DFT results

Formula & Space group & Case & Theory & Remark & Result & experimental value \\
\hline
Pb₇SSe₃Te₃ & Cm & +1.5% shear strain between [100] and [010] & GFN1-xTB (tight binding) & doubtful: the cells may differ in a second way, such as a distortion that only some of them made, so their differences needn't come from the stated change & energy relative to the unstrained cell -10.68 meV/atom; shear stress 0.091 GPa & - \\
Ba2BiNbO6 & P4/mmm & - & DFT-LDA & - & density of states within about 0.2 eV of the Fermi level 0.108 states/eV per atom & - \\
LiGaSe2 & Cm & - & PET-OMat-S+D3(BJ) (machine-learned potential) & - & energy relative to the I-42d order 96.64 meV/atom & - \\
berlinite AlPO₄ & P3₁21 & +1% biaxial strain in the (0001) plane & DFT (PBE) & - & theoretical smallest direct gap 5.595 eV & - \\
MgHg3S2Te2 & P3m1 & - & PBE0 & - & theoretical band gap 0.66 eV & - \\
CuGaW₂O₈ & P2 & +3% biaxial strain in the (001) plane & r2SCAN meta-GGA & - & energy relative to the unstrained cell 13.88 meV/atom; mean in-plane stress, positive in tension 6.477 GPa & - \\
HfPtS₄ & P2/m & -2.4% biaxial strain in the (100) plane & GW (G₀W₀@PBE) & - & theoretical band gap 1.36 eV & - \\
wurtzite CdS & - & - & r2SCAN+D4 & - & lowest optical phonon at the zone centre (negative if imaginary) 41.20 cm⁻¹; mean electronic relative permittivity 5.393; long-wavelength refractive index (mean over directions) 2.322 & electronic permittivity 5.38, refractive index 2.48 (at 630 nm) \\
Hg₂SnSe₂Te & P3m1 & at 1.5 GPa & DFT (PBEsol) & - & theoretical band gap 0.00 eV & - \\
CrNbS₄ & Cmmm & -1.5% biaxial strain in the (001) plane & DFT (PBEsol) & - & longest distance from Cr to its first shell of neighbours 2.315 Å; strain normal to the (001) plane 1.340 % & - \\
VW₂Si₆ & C2/m & - & PET-OMat-S (machine-learned potential) & - & formation energy -0.37 eV/atom & - \\
B1 PbTe & - & - & HSE06 hybrid DFT & - & theoretical band gap 1.09 eV & band gap 0.3 eV (rock-salt) \\
InGaSe₂ & P6₃mc & - & GW (G₀W₀@PBE) & - & theoretical band gap 1.18 eV & - \\
Al₂NbRu₃ & P4/mmm & - & MACE-MPA-0 (machine-learned potential) & - & volume 14.5 Å³/atom & - \\
Ti₃Zn & Pm3̄m & - & DFT (PBEsol) & - & density 5.591 g/cm³; mean distance to the nearest neighbour 2.800 Å; lattice constant a 3.959 Å; mean distance from the Ti site to its 12 nearest neighbours 2.800 Å & - \\
PbSiSb₂ & P3m1 & - & DFT (PBEsol) & - & formation energy 0.32 eV/atom & - \\
stannite Cu2CdSnSe4 & I-42m & +0.5% biaxial strain in the (001) plane & PET-MAD-S 1.6 (machine-learned potential) & - & energy relative to the unstrained cell 0.214 meV/atom; mean in-plane stress, positive in tension 0.277 GPa & - \\
RhCoAl₂ & P4/mmm & - & DFT (PBE) & - & lattice constant a 4.144 Å; lattice constant c 2.946 Å; density 7.083 g/cm³; mean distance to the nearest neighbour 2.542 Å & - \\
Na2MoO4 & Fd-3m & +2% biaxial strain in the (001) plane & r2SCAN meta-GGA & - & theoretical band gap 4.82 eV & unstrained Na2MoO4 (Fd-3m): optical gap 4.57 eV (absorption edge from [F(R)hv]^2 plot, UV-Vis diffuse reflectance) \\
YNiSi₃ & Cmmm & - & LAK & doubtful & density of states within about 0.2 eV of the Fermi level 0.244 states/eV per atom & - \\
Ge₃Sn & P4̄m2 & - & PET-OMAD-S (machine-learned potential) & - & bulk modulus 55 GPa & - \\
LuInGa₂O₆ & P3̄m1 & - & SevenNet-0+D3(BJ) (machine-learned potential) & - & bulk modulus 171 GPa & - \\
Na₆InAuS₄ & R3̄ & - & DFT (PBEsol) & - & formation energy -0.74 eV/atom & - \\
TaS₂ & R3̄m & - & DFT-LDA & doubtful: it includes the strain energy of another functional's geometry & formation energy -1.20 eV/atom & TaS2 (phase not stated): formation enthalpy -84.6 kcal/mol (298 K) \\